{"formula": "MnSn6", "sg": "Cmcm", "xc": "DFT (PBEsol)", "density of states within about 0.4 eV of the Fermi level [states/eV per atom]": 0.622, "spin polarisation near the Fermi level [%]": -14.75, "largest spin moment on one atom [μB]": 3.076}